## hydroxylated monoclinic HfO2(-111), with 2.3 terminal OH and 2.3 bridging OH per nm², C atom (in C8H20N2OTa; bonded to 3 H and C; C-C 1.53 Å; one of 3 alike) of the adsorbed product of the step O-Ta(NtBu)(NEt2)2* + H2O → O-Ta(NtBu)(NEt2)(OH)* + HNEt2 (earlier: Ta(NtBu)(NEt2)3 binds at O-H and loses NEt2 as HNEt2), coverage 0.76 per nm²
r²SCAN ΔSCF on r²SCAN+rVV10 geometries results
remark: its lab check passed, but had no case like this; the product may have lower forms
C 1s core ionization energy (relative to the vacuum level of the surface with no adsorbate, calibrated using one experimental peak): 289.50 eV

## HfZrO4 in Pc, N on O's site next to Si on Hf's site, polar orthorhombic phase, Hf and Zr in alternate (001) planes, charge -1, at a 4-fold site of O, C1 symmetry, atom: the defect's Si, with 3 O, 1 N and 1 Zr as neighbours
r2SCAN results
highest single-atom vibrational wavenumber with all other atoms frozen: 703 cm^-1
Einstein wavenumber along the intermediate principal axis (all other atoms fixed): 632 cm^-1
Einstein wavenumber along the softest principal axis (all other atoms fixed): 482 cm^-1

## gaseous GeCl3(OPh), name: trichloro(phenoxy)germane
G0W0@ωB97X-D3(BJ)//ωB97X-D3(BJ) results
vertical ionization energy from occupied level 13 (counted from the HOMO, degenerate levels as one): 14.8 eV
vertical ionization energy from occupied level 14 (counted from the HOMO, degenerate levels as one): 15.2 eV
vertical ionization energy from occupied level 15 (counted from the HOMO, degenerate levels as one): 15.2 eV
vertical ionization energy from occupied level 16 (counted from the HOMO, degenerate levels as one): 15.9 eV
vertical ionization energy from occupied level 17 (counted from the HOMO, degenerate levels as one): 16.4 eV
vertical ionization energy from occupied level 18 (counted from the HOMO, degenerate levels as one): 17.4 eV

## surface decomposition of AlH2I* to AlH2* + I* on the Al termination of NiAl(100)
RPBE//rev-vdW-DF2 results
Ea from the adsorbed reactant: 0.08 eV
transition-state energy relative to the gas-phase reactant: -2.02 eV

## I loss from NbI5* to give NbI4* and I* on the Si-terminated (10-12) facet of NbSi2 already carrying 13.7 Si adatoms per nm², in-plane cell area 1.53 nm²
r²SCAN+rVV10//rev-vdW-DF2 results
remark: the same calculation in rev-vdW-DF2 missed its lab check on clean surfaces' barriers; the layer has a lower arrangement that the search missed; the barrier may be too high, as the path starts above the reactants' lowest state; no saddle was found on the path
highest energy on the proposed pathway, relative to the vapor-phase reactant: -2.44 eV
adsorbate-induced change in the proposed pathway's maximum energy with respect to the clean surface (gas reference): 1.13 eV

## amorphous In-Ga-Zn-O (In:Ga:Zn = 1:4:1), Zn atom (neighbours O at 1.88, 1.93, 2.07 and 2.08 Å; nearest metal Ga at 2.85 Å; 2.22 Å from the defect) at an O vacancy (charge +2; the missing O was bonded to 1 In, 2 Ga and 1 Zn; nearest metals Ga at 1.9 Å, Zn at 2.2 Å, In at 2.3 Å, Ga at 2.4 Å and Ga at 3.5 Å)
r²SCAN ΔSCF results
remark: not checked against measurements; a learned potential made the glass; includes a lasting rearrangement of the glass; without the cell's charged background, about 0.2 eV higher per unit of positive charge
Zn 2p XPS binding energy shift vs. the mean over Zn atoms in the defect-free film: 0.15 eV

## NH2 adsorbed on α-cristobalite SiO2(101) with 4.9 NH2 per nm², undissociated, 0.61 molecules/nm²
ωB97M-V//r²SCAN+rVV10 results
remark: not checked against measurements; the surface is metastable, as it has a lower form
energy of adsorption, negative when adsorption is favorable: -0.42 eV

## disilicon dinitride oxide (Si2N2O) in Cmc2_1, sinoite structure, c < b < a convention, loaded in tension along [001], lateral stresses free to relax
r2SCAN results
remark: not checked against measurements
engineering tensile strain at peak stress: 20 %

## beta-silicon nitride in P6_3/m, complex of a N vacancy and a substitutional Al impurity at the Si site, N site with 3 Si ligands, mean bond length 1.74 Å, net spin moment 1 μB when the charge is -1 and 0 μB when it is -2
r2SCAN results
remark: the pair isn't bound at some charges; such barriers missed their lab check, and real ones can be far lower
height of the crossing point above the initial-state minimum in the configuration coordinate diagram, electron capture at q = -1: 0.16 eV
Marcus barrier for conduction-band electron capture by the -1 charge state: 0.16 eV
classical hole capture barrier at charge -2 from the configuration coordinate diagram: 2.40 eV
Marcus barrier for hole capture in charge state -2: 1.77 eV

## reaction Rh(C2H4)2(acac)* → Rh(CH3C(O)CHC(CH2)O)(C2H4)2* + H* on Rh(211) precovered with 5.6 Al per nm², 1.78 nm² cell, acac: acetylacetonate
r²SCAN+rVV10//rev-vdW-DF2 results
remark: the same calculation in rev-vdW-DF2 missed its lab check on clean surfaces' barriers; the slab's lower magnetic state isn't used; it binds differently on the clean surface
coverage-induced shift of the transition-state energy from its clean-surface value, both relative to the gas phase: 0.11 eV

## copper (Cu) in Fm-3m, cleavage fracture on a (100) plane decorated with Si_Cu substitutional defects, 3.92 Si atoms/nm² (1 per 4 primitive surface cells), charge-neutral supercell, cleaved between atomic layers 1.79 Å apart
r2SCAN results
traction at a rigid opening displacement of 0.25 Å: 18.1 GPa
traction at a rigid opening displacement of 0.45 Å: 22.4 GPa
traction at a rigid opening displacement of 0.55 Å: 23.0 GPa
traction at a rigid opening displacement of 0.65 Å: 22.5 GPa
traction at a rigid opening displacement of 0.9 Å: 19.5 GPa
traction at a rigid opening displacement of 1.4 Å: 11.7 GPa

## gas-phase conversion of Ni(CH2CHCH2)2 to Ni(CH2CHCH2)(CH3CH2O) via protonolysis by CH3CH2OH with release of CH3CHCH2
PBE0-D3(BJ)//ωB97X-D3(BJ) results
remark: the same calculation in ωB97M-V missed its lab check on activation energies; the saddle lies below the separated products
H(TS) − H(separated reactants) at 298 K on the singlet (S = 0) surface: 37.9 kJ mol⁻¹

## clean Ir(111) surface, band of the antisymmetric C-H stretch of CH2 bonded to C and Zn (mixed with the antisymmetric C-H stretch of CH3 bonded to C; one mode per cell) at the reacting site before the step ZnEt* → Zn* + Et* (earlier: ZnEt2 dissociates at its bond to Et), in-plane cell area of 1.0 nm²
rev-vdW-DF2 results
remark: not checked against measurements
surface-normal component of the infrared intensity per cell: 0.2 km/mol

## wurtzite BeO in P63mc, Li on Be's site next to Li on Be's site, in its lowest form at each charge
HSE06 results
remark: not checked against measurements
change in defect formation energy at -1.5% volumetric strain under hydrostatic deformation, charge state -1, Fermi level at the VBM: 214 meV
change in defect formation energy at +1.5% volumetric strain under hydrostatic deformation, charge state -1, Fermi level at the VBM: -215 meV
ΔE_form (-2% biaxial strain, (001) plane, q = -1, EF at VBM): 554 meV
ΔE_form (+2% biaxial strain, (001) plane, q = -1, EF at VBM): -712 meV
E_form(ε = -1%) − E_form(ε = 0), uniaxial σ ∥ [100], q = -1, EF = EV, lowest-energy orientation: 109 meV
E_form(ε = +1%) − E_form(ε = 0), uniaxial σ ∥ [100], q = -1, EF = EV, lowest-energy orientation: -139 meV

## bixbyite yttrium oxide, complex of an O vacancy and a substitutional N impurity at the O site, charge +2, spin 1/2, about C1 symmetry, nucleus: O with 4 Y at 2.24 to 2.34 Å, 3.23 Å from the atom with the most spin
PBEsol on HSE06 geometries results
Fermi contact hyperfine coupling a_iso of ¹⁷O: -0.94 MHz
anisotropic ¹⁷O hyperfine coupling constant b (A∥ = a + 2b): -1.98 MHz
¹⁷O nuclear quadrupole coupling e²Qq/h: -0.61 MHz
spin density integrated over the atom's Voronoi cell: 0.011 electrons

## SiFI(a) → SiI(a) + F(a) on CoSi2(110)-Co/Si
r²SCAN+rVV10//rev-vdW-DF2 results
remark: the same calculation in rev-vdW-DF2 missed its lab check
Ea from the adsorbed reactant: 0.90 eV

## adsorbate-free RuAl(110), ordered monolayer of the phosphonic acid C12H27O3P (R-PO(OH)2 → RPO3H* + ½ H2, R = dodecyl), 3.19 molecules/nm², 2 per cell
rev-vdW-DF2 results
remark: not checked against measurements; r2SCAN+rVV10's magnetism here may be an artefact
energy of reaction per attached molecule starting from the unfunctionalised substrate and the gas (negative if downhill): -2.91 eV
area-normalized reaction energy with respect to the uncoated substrate and the vapor (negative values favorable): -9.3 eV/nm²
surface work function prior to functionalisation: 4.97 eV

## Hf(N(CH3)2)3Cp adsorbed on Si-terminated HfSi(210) (axes b < c < a)
rev-vdW-DF2 results
shortest interfacial H–Hf bond, adsorbate H to surface Hf: 2.31 Å
shortest interfacial N–Hf bond, adsorbate N to surface Hf: 2.36 Å
longest Hf-N bond length in the adsorbate: 2.30 Å
longest C-N bond length in the adsorbate: 1.49 Å
longest Hf-C bond length in the adsorbate: 2.83 Å
C-C bond length of the adsorbed species: 1.42 Å

## Ta in Im-3m, Ar on Ta's site at the 1/2⟨111⟩ screw dislocation, Burgers vector 1/2⟨111⟩, line along ⟨111⟩, one defect per 8.5 Å of line
RPBE on PBEsol geometries results
remark: the same calculation in r2SCAN missed its lab check
Eb to the dislocation, positive if attractive: 0.58 eV

## missing O atom near the interface of a Si4O5N2 film on Si(001), layer: amorphous Si4O5N2, distance from interface 1: 4.7 Å, bonded atoms: 2 Si
HSE06 results
remark: one site in one model; the defect moves or rebonds away from this site; its rebonding leaves an atom further out short of a bond; not converged with the cell's size; this method missed its lab check
U_eff = E(q+1) + E(q−1) − 2E(q) at q = +1: 0.77 eV

## 4H-silicon carbide in P6_3mc, substitutional Re impurity at the C site, 4H, C k site, charge state +1, 2 unpaired electrons, off-site Re, free-carrier scattering neglected, directionally averaged
PBEsol (partly with r²SCAN force constants) + T-matrix and Boltzmann transport results
remark: the same calculation in r2SCAN missed its lab check on dopants that give free carriers; the defect's scattering is probably a little low; leaves out scattering by the defect's spin or reorientation; rough, as it's largely extrapolated to long waves; from a small supercell, whose images affect the defect strongly
κL at 300 K with 1 × 10²¹ defects/cm³: 28.5 W/(m K)

## pristine GaN (10-10) facet, surface N atom (bonded to H and 3 Ga; level with the adsorbate-free surface's top heavy atom) beside reacted HCOOH (split into CHO2 (on Ga) and H (on N)), coverage = 1.01/nm2
PBEsol ΔSCF on r²SCAN+rVV10 geometries results
remark: its lab check passed, but had no case like this; other products may be lower
N 1s core ionization energy (relative to the vacuum level of the surface with no adsorbate, calibrated using one experimental peak): 403.30 eV
N 1s core-level shift with respect to the substrate line: 1.22 eV

## surface step Si3H8(ads) → SiH3SiH2(ads) + SiH3(ads) on Ni/Si-terminated NiSi(111) with a preadsorbed Cp coverage of 1.9 nm⁻², in-plane cell area 1.54 nm²
rev-vdW-DF2 results
remark: this method missed its lab check on clean surfaces' barriers; the clean surface's cell may differ in width
coverage-induced shift of the transition-state energy from its clean-surface value, both relative to the gas phase: 0.23 eV

## Co in Fm-3m, free-standing 1.84 nm thick (110) film, 15 atomic layers, 300 K, current along [001]
PBEsol results
remark: not checked against measurements; a lower magnetic state may have been missed
width-normalised Sharvin conductance GSh/W: 33.3 G₀/nm
area-specific ballistic conductance G_bal/A: 1.40 ×10¹⁵ S/m²
conductance per unit cross section relative to bulk in the ballistic limit: 0.806
conductivity relative to bulk at the same constant relaxation time: 0.732
relative contribution of the majority spin channel to the total ballistic conductance: 32 %

## cubic aluminum phosphide, F interstitial defect, [defect] = 1×10²⁰ cm⁻³, q = -1, ignoring scattering from mobile carriers
r²SCAN + T-matrix and Boltzmann transport results
remark: this method missed its lab check on dopants that give free carriers; the defect's scattering is probably a little low; rough, as an atom is too loosely held to be harmonic
lattice thermal conductivity at 300 K with defect scattering from force-constant changes only (defect mass neglected): 48.0 W/(m K)

## Si-rich a-SiN:H with 13 at.% H (Si52N56H16 model), one HF molecule, at rest in the lowest-energy site of one cell, centered 2.36 Å from the nearest atom of the pristine glass, shortest contact H–N 1.64 Å
r²SCAN+rVV10 results
remark: the glass is a bond-switching model; for the intact gas, which may also react with the glass
net Bader charge on the molecule: -0.09 e
bond distance within the molecule: 0.980 Å
largest single-atom displacement of the glass network: 0.14 Å
glass deformation energy E_def: 0.08 eV

## alpha-alumina, complex of a H interstitial defect and a substitutional Y impurity at the Al site, charge -1, atom: O with 3 Al at 1.82 to 1.93 Å and 1 Y at 2.10 Å, 2.1 Å from the defect
r2SCAN results
ground-state Bader charge of O: -1.61 e
Δq_Bader(O) relative to the pristine bulk: 0.06 e

## amorphous InGaZnO4 of low density (5.53 g/cm³), O atom (neighbours Zn at 1.87 Å (which has 3 O), Zn at 1.90 Å (4 O), In at 2.07 Å (4 O)), defect-free, quenched sample 8, 1 eV broadening, energy scale calibrated to ZnO's measured peak
LAK with a full core hole on r²SCAN geometries results
remark: such values missed their lab check; a learned potential made the glass
oxygen K-edge XAS onset (0.25 Mb cross-section threshold): 531.23 eV
E_centroid (O K-edge XAS, 528–548 eV): 538.62 eV
X-ray absorption peak energy Ep (O K edge, 1st of 4 peaks): 533.6 eV
hν at the 2nd of 4 O K-edge absorption maxima: 536.2 eV
energy of the 3rd of 4 peaks in the O K-edge XAS spectrum: 540.1 eV
location of the 4th of 4 maxima in the O K-edge absorption cross-section: 546.6 eV

## AlN with dual cation substitution by Ca (16.7%) and Zr (16.7%) in the layered-hexagonal (h-BN-type) phase, layers held planar, in-plane lattice fixed to that of wurtzite (0001) at -1% biaxial strain, one Al32Ca8Zr8N48 special quasirandom structure
r2SCAN results
remark: not checked against measurements
unit-cell parameter a: 3.277 Å
c-axis lattice parameter: 4.799 Å

## pristine p(2×2)-reconstructed Ge(100) with buckled dimers, N atom (in C2H6N; bonded to 2 C, and to Ge of the surface) of the adsorbed product of the step ZrCp(NMe2)3 → Zr(C5H5)(NMe2)2* + NMe2*, coverage = 0.78/nm2
r²SCAN ΔSCF on r²SCAN+rVV10 geometries results
remark: not checked against measurements; the product may have lower forms
N 1s BE shift relative to the average over 3 N atoms with 2 C and one Zr neighbor in free ZrCp(NMe2)3 molecules: -0.27 eV
initial-state part of the N 1s shift (relative to N bonded to 2 C and Zr in gaseous ZrCp(NMe2)3, a mean over 3 such atoms): 1.29 eV
final-state (screening) part of the N 1s shift (relative to N bonded to 2 C and Zr in gaseous ZrCp(NMe2)3, a mean over 3 such atoms): -1.56 eV

## stibnite antimony trisulfide in Pnma, substitutional P impurity at the Sb site, Wyckoff position 4c, coordinated by 6 S at an average distance of 2.84 Å
DD-RSH-CAM results
remark: a lower state may be missing; a charge may not be stable
lowest stable net charge: -2 e

## amorphous Ga-Zn oxide (Ga:Zn = 1:1), Ga atom (bonded to 4 O; 3.02 Å from the defect) at interstitial H (charge +1; as a hydroxyl; nearest metals Ga at 2.4 Å, Zn at 2.4 Å, Ga at 3.0 Å, Zn at 3.1 Å and Zn at 3.5 Å)
HSE06 on r²SCAN geometries results
remark: such values missed their lab check; a learned potential made the glass; the sign means little, as η is near 1
gallium-71 quadrupolar coupling C_Q: -12.6 MHz